formula  space group  case  functional  remark  result
GaAl4N2P3  I-4m2  -  DFT (r2SCAN)  -  lowest optical phonon at the zone centre (negative if imaginary) 97.88 cm⁻¹
WTiMo2C4  Pmm2  -  DFT (r2SCAN)  -  density of states within about 0.2 eV of the Fermi level 0.492 states/eV per atom
ordered ZrTe0.25S0.75  Pmm2  -  MACE-MPA-0 (machine-learned potential)  -  shear modulus (Hill average) 71.94 GPa; Young's modulus (Hill average) 184.2 GPa; highest zone-centre vibration of the computed cell 341.8 cm⁻¹; Poisson's ratio (Hill average) 0.280; longitudinal speed of sound in a polycrystal 6.137 km/s; transverse speed of sound in a polycrystal 3.390 km/s
CdSnGe2O6  R3  -  rVV10  doubtful: it relaxed to a cell whose proportions differ from the given one's by over 8%  hole mass (harmonic mean over directions) 1.263 m_e; shear modulus (Hill average) 25.07 GPa; Young's modulus (Hill average) 66.21 GPa; elastic constant C11 202.1 GPa; elastic constant C12 86.54 GPa
Mg3CdSSeTe2  Cm  at 2 GPa  DFT (PBEsol)  -  static dielectric constant 8.2
dinickel germanide (Ni2Ge)  P6_3/mmc  -  PBEsol+DMFT  -  largest lasting moment of a d shell in the paramagnet 0.082 μB; largest instantaneous moment of a d shell 0.994 μB; mass enhancement of the quasiparticles 1.363
CaCd3F8  Pm-3m  -  HISS+SOC  -  volume 13.1 Å³/atom
LiCuSc2S4  I-42m  -  hybrid DFT (HSE06)  -  theoretical smallest direct gap 2.892 eV
RhAsSe  P213  +1.5% biaxial strain in the (111) plane  hybrid DFT (HSE06)  -  theoretical smallest direct gap 1.892 eV
CaScTaAu2  I-4m2  -  PET-MAD-S 1.6 (machine-learned potential)  -  formation energy -0.22 eV/atom
NiAl2S4  C2/m  -  r2SCAN+rVV10  doubtful  electron effective mass 1.49 m_e
Mg2SbN  R-3m  -  DFT (r2SCAN)  -  density 4.587 g/cm³; mean distance to the nearest neighbour 2.408 Å; lattice constant a 3.251 Å; lattice constant c 21.88 Å; mean distance from the Sb site to its 12 nearest neighbours 3.243 Å